Calculated properties

compound; symmetry; case; theory; remark; result
SrPt₄Sb₆; C2/c; -; MACE-MPA-0 (machine-learned potential); without LO-TO splitting; top optical phonon 182 cm-1
Ba₃HfZr₂As₆; C2/m; -; PBEsol; -; bulk modulus 69 GPa
ordered Ge₁.₅Si₁.₅C₄; R3m; -; PBEsol; doubtful; mean electron mass 0.31 m_e
CoPt₁₂Li₃; P4/mmm; -; MACE-MPA-0 (machine-learned potential); -; bulk modulus 187 GPa
Sr₂Cr₂O₅; Pmmm; AFM, alternating (001) planes; PBEsol; -; energy relative to the ferromagnetic start -93.95 meV per Cr atom
Pt₂CoPdNi₄Si₄; Amm2; -0.5% biaxial strain parallel to (001); r²SCAN; -; "density of states within about 0.4 eV of the Fermi level 0.325 states/eV per atom; energy relative to the unstrained cell 0.622 meV/atom; mean in-plane stress, positive in tension -1.675 GPa"
ScAl₂; P6/mmm; -; LDA; -; "density of states within about 0.2 eV of the Fermi level 0.383 states/eV per atom; mean Fermi velocity 5.394 10⁵ m/s"
AsS₂; P3̄m1; -; HSE06+D3(BJ); -; energy of formation 0.0 eV/atom